{"formula": "AgAlSe2", "sg": "P42/m", "xc": "r2SCAN+rVV10", "EFG Vzz (Se) [×10²¹ V/m²]": 1.68, "selenium electric field gradient (EFG) asymmetry parameter": 0.87}
{"formula": "MoO3", "sg": "Pc", "xc": "r2SCAN+rVV10", "density of states effective mass of holes [m₀]": 4.0, "effective density of states in the valence band at 300 K [per cm³]": 2e+20, "valence-band separation Ev1 − Ev2 [eV]": 0.49}
{"formula": "Ca3Cu9Al2", "sg": "Immm", "xc": "r²SCAN", "mean Bader charge on calcium atoms [e]": 1.38, "mean Bader charge on copper atoms [e]": -0.75, "mean Bader charge on aluminum atoms [e]": 1.28}
{"formula": "HgBiAs", "sg": "P3m1", "xc": "r2SCAN+rVV10", "interband ε2 at 3 eV": 16, "interband ε2 at 5 eV": 3.1}
{"formula": "AgSe", "sg": "C2/c", "xc": "r²SCAN", "formation energy per atom [eV per atom]": -0.09}
{"formula": "K3CeY3Se8", "sg": "R-3m", "xc": "r2SCAN+rVV10", "formation energy per atom [eV per atom]": -2.00}
{"formula": "Sc6SnSb2Se3", "sg": "C2/m", "case": "119Sn Mössbauer spectrum", "xc": "r²SCAN", "isomeric shift of Sn referred to CaSnO3 or SnO2 [mm/s]": 1.92, "quadrupole splitting (QS) at the Sn site [mm/s]": 0.30, "EFG Vzz (Sn) [×10²¹ V/m²]": -3.58, "tin electric field gradient (EFG) asymmetry parameter": 0.22}
{"formula": "Ti4C2P", "sg": "Cmcm", "xc": "r²SCAN", "bare plasma frequency ωpl [eV]": 2.74, "r.m.s. Fermi speed [×10⁵ m/s]": 3.10, "ρλ [×10⁻¹⁶ Ω m²]": 21.6, "smallest intraband plasma frequency [eV]": 2.29, "largest intraband plasma frequency [eV]": 3.31, "ρ × λ (best axis) [×10⁻¹⁶ Ω m²]": 15.0}
{"formula": "Li2PtI6", "sg": "R-3", "xc": "r2SCAN+rVV10", "valence-band separation Ev1 − Ev2 [eV]": 0.05}
{"formula": "FeSn3Se", "sg": "Pm-3m", "case": "119Sn Mössbauer spectrum", "xc": "r²SCAN", "isomeric shift of Sn referred to CaSnO3 or SnO2 [mm/s]": 2.67, "quadrupole splitting (QS) at the Sn site [mm/s]": 4.91, "EFG Vzz (Sn) [×10²¹ V/m²]": -59.3, "tin electric field gradient (EFG) asymmetry parameter": 0.00}
{"formula": "CaBe2Ge2-type SrPt2As2", "xc": "r²SCAN", "interband ε2 at 3 eV": 8.2, "interband ε2 at 5 eV": 7.1}
{"formula": "YPaS3", "sg": "Pnma", "xc": "r²SCAN", "Pa-site μ_spin magnitude (incl. SOC) [Bohr magnetons]": 0.85}
{"formula": "Li4HgSb2", "sg": "R-3m", "xc": "r²SCAN", "r2SCAN band gap without spin-orbit coupling [eV]": 0.73}
{"formula": "ordered Mg0.5Cd0.5S", "sg": "I-42d", "xc": "r2SCAN shifted to the HSE06 gap", "refractive index in the long-wavelength limit": 2.12, "high-frequency dielectric constant ε∞": 4.49, "n at 589 nm": 2.21, "Δn(λ → ∞)": 0.009, "birefringence value (Δn) at λ = 589 nm": 0.010, "Abbe no.": 17}
{"formula": "TaPd2Au6", "sg": "C2/m", "xc": "r²SCAN", "second-order elastic constant C46 [GPa]": 0.7}
{"formula": "KCO2N3", "sg": "P21/c", "xc": "r²SCAN", "second-order elastic constant C44 [GPa]": 9.0, "second-order elastic constant C55 [GPa]": 11.8, "second-order elastic constant C66 [GPa]": 10.4, "second-order elastic constant C15 [GPa]": 5.7, "second-order elastic constant C25 [GPa]": -1.9, "second-order elastic constant C35 [GPa]": 3.0}
{"formula": "Y2Ag2In", "sg": "P4/mbm", "xc": "r²SCAN", "density of electronic states at εF [per eV per atom]": 0.78}
{"formula": "NbFe4P2", "sg": "P42/mnm", "xc": "r²SCAN", "Nb magnetic moment [Bohr magnetons]": 0.08, "Fe magnetic moment [Bohr magnetons]": 2.26, "P magnetic moment [Bohr magnetons]": -0.06}
{"formula": "ordered Hf2Ge0.5Si0.5", "sg": "I422", "xc": "r²SCAN", "interband ε2 at 3 eV": 16, "interband ε2 at 5 eV": 9.0}
{"formula": "YOF", "sg": "Pnma", "xc": "r²SCAN", "shear modulus [GPa]": 74.8, "tensile modulus [GPa]": 192, "negative ratio of transverse to axial strain": 0.29, "ρ_calc [g/cc]": 5.26, "bulk modulus B [GPa]": 151, "elastic anisotropy (universal index)": 0.49, "measured": "YOF (rhombohedral, R-3m): density 5.23 g/cm³ (powder, X-ray density, X-ray diffraction)"}
{"formula": "CaBi2O4", "sg": "C2/c", "xc": "r²SCAN", "bulk/shear modulus ratio": 1.49, "longitudinal acoustic velocity [km s⁻¹]": 2.92, "transverse wave speed cT [km s⁻¹]": 1.73, "average sound speed v_avg [km s⁻¹]": 1.92, "ΘD [K]": 220, "amorphous limit of the lattice thermal conductivity [W m⁻¹ K⁻¹]": 0.52}
{"formula": "HfTi4Ru5", "sg": "P4/mmm", "xc": "r²SCAN", "unscreened plasma energy of the conduction electrons [eV]": 4.42, "lowest unscreened intraband plasma energy over electric-field directions [eV]": 4.24, "lowest bulk plasmon energy [eV]": 10.76, "solar energy absorption of an opaque layer [%]": 44, "visible light transmittance of a 10 nm film [%]": 11, "hyperbolic bandwidth [eV]": 0.00}
{"formula": "VSi2", "sg": "Fddd", "xc": "r²SCAN", "EFG Vzz (V) [×10²¹ V/m²]": -3.12, "vanadium electric field gradient (EFG) asymmetry parameter": 0.49, "V quadrupolar coupling constant CQ (absolute value) [MHz]": 3.92, "highest V NQR frequency [MHz]": 0.819, "EFG Vzz (Si) [×10²¹ V/m²]": -2.38, "silicon electric field gradient (EFG) asymmetry parameter": 0.19}
{"formula": "NiPdO3", "sg": "Imm2", "xc": "r2SCAN+U", "bare plasma frequency ωpl [eV]": 0.66, "r.m.s. Fermi speed [×10⁵ m/s]": 2.09, "ρλ [×10⁻¹⁶ Ω m²]": 262, "smallest intraband plasma frequency [eV]": 0.31, "largest intraband plasma frequency [eV]": 1.05, "ρ × λ (best axis) [×10⁻¹⁶ Ω m²]": 112}
{"formula": "C5H8Cl3MnNO", "sg": "P21/c", "xc": "r2SCAN+rVV10", "Mn quadrupolar coupling constant CQ (absolute value) [MHz]": 15.8, "highest Mn NQR frequency [MHz]": 4.56, "EFG Vzz (O) [×10²¹ V/m²]": -13.5, "oxygen electric field gradient (EFG) asymmetry parameter": 0.78, "O quadrupolar coupling constant CQ (absolute value) [MHz]": 8.35, "highest O NQR frequency [MHz]": 2.29}
{"formula": "TiSb3(PO4)6", "sg": "R3", "xc": "r2SCAN+U", "shear modulus [GPa]": 42.2, "tensile modulus [GPa]": 101, "negative ratio of transverse to axial strain": 0.19, "ρ_calc [g/cc]": 3.56, "bulk modulus B [GPa]": 54.7, "elastic anisotropy (universal index)": 0.62}
{"formula": "Y9In3N2", "sg": "P-3m1", "xc": "r²SCAN", "per-atom electron population of the occupied Y(4d) states": 1.9, "DOS-weighted average of E − EF over occupied Y 4d states [eV]": -1.94, "per-atom electron population of the occupied In(5s) states": 1.1, "DOS-weighted average of E − EF over occupied In 5s states [eV]": -5.93, "per-atom electron population of the occupied In(5p) states": 2.6, "DOS-weighted average of E − EF over occupied In 5p states [eV]": -1.84}
{"formula": "BaCuSn2", "sg": "Cmmm", "xc": "r²SCAN", "Cu quadrupolar coupling constant CQ (absolute value) [MHz]": 8.53, "highest Cu NQR frequency [MHz]": 4.34}
{"formula": "TaNb2Mo", "sg": "I4/mmm", "xc": "r²SCAN", "dNN(Nb–Mo) [angstrom]": 2.78, "dNN(Ta–Mo) [angstrom]": 2.79, "dNN(Ta–Nb) [angstrom]": 2.86}
{"formula": "LiHgBi", "sg": "F-43m", "xc": "r2SCAN+rVV10", "bandgap calculated with spin–orbit coupling (SOC) [eV]": 0.00}
{"formula": "V2Ir2Pd", "sg": "P4/mbm", "xc": "r²SCAN", "lightness (L*)": 81, "CIELAB a* (+ red, − green)": 1, "CIELAB b*": -1, "CIELAB chroma C*": 1}
{"formula": "Ba5IrAg", "sg": "C2/c", "xc": "r²SCAN", "bare plasma frequency ωpl [eV]": 1.57, "r.m.s. Fermi speed [×10⁵ m/s]": 2.78, "ρλ [×10⁻¹⁶ Ω m²]": 58.1, "smallest intraband plasma frequency [eV]": 1.42, "largest intraband plasma frequency [eV]": 1.67, "ρ × λ (best axis) [×10⁻¹⁶ Ω m²]": 50.5}